First-principles data

Crystal  Symmetry  Theory  Result
Li2Ba2ThSe5  C2/m  r2SCAN+rVV10  ratio of bulk to shear moduli (K/G) 1.78; longitudinal sound velocity 3.49 km s⁻¹; transverse speed of sound 1.98 km s⁻¹; average sound speed v_avg 2.20 km s⁻¹; Debye temperature TD 217 K; κ_min 0.45 W/mK
Co4(C2O4)(PO4)2·2H2O  P21/c, no. 14  r2SCAN+U+rVV10  formation enthalpy -1.6 eV atom⁻¹
Rb2AsO3F  Pnma  r²SCAN  convex hull distance ΔE_hull 0.0 meV atom⁻¹; cohesion energy 3.98 eV atom⁻¹; ρ 3.76 g/cm^3
Ga4PdSr2Ge3  P-4m2, no. 115  r²SCAN  minimum gallium–germanium bond distance d_min 2.58 angstrom; minimum palladium–gallium bond distance d_min 2.59 angstrom; minimum strontium–palladium bond distance d_min 3.39 angstrom
C15H9F9Sn  P-1, no. 2  r2SCAN+rVV10  Sn 5s orbital occupancy per atom 1.0; occupied Sn 5s band centre relative to the VBM -6.24 eV; Sn 5p orbital occupancy per atom 1.8; occupied Sn 5p band centre relative to the VBM -2.37 eV; C 2p orbital occupancy per atom 2.6; occupied C 2p band centre relative to the VBM -4.70 eV
Al4PtMg  Cmcm, no. 63  r²SCAN  ε2^inter(3 eV) 14; ε2^inter(5 eV) 4.8
TbTl3  Pm-3m  r²SCAN  ε2^inter(3 eV) 10; ε2^inter(5 eV) 6.3
C10H6Ag2N10O6  C2/c, no. 15  r2SCAN+rVV10  principal EFG component Vzz at the Ag site -10.7 ×10²¹ V/m²; EFG asymmetry (Ag) 0.43
AlZn2Ag4  Cmmm, no. 65  r²SCAN  C11 110 GPa; C12 95.6 GPa; C13 78.9 GPa; C22 133 GPa; C23 72.8 GPa; C33 119 GPa
Ni6FeMo  P4/mmm, no. 123  r²SCAN  compression modulus 228 GPa
SnCoFe2C  Cmmm, no. 65  r²SCAN  principal EFG component Vzz at the Fe site -8.55 ×10²¹ V/m²; EFG asymmetry (Fe) 0.24; principal EFG component Vzz at the Co site -0.88 ×10²¹ V/m²; EFG asymmetry (Co) 0.75; Co quadrupolar coupling magnitude 8.91 MHz; highest Co NQR frequency 1.80 MHz
La3Mg3TlIn2  P-62m  r²SCAN  DOS at EF with SOC 0.14 per eV per atom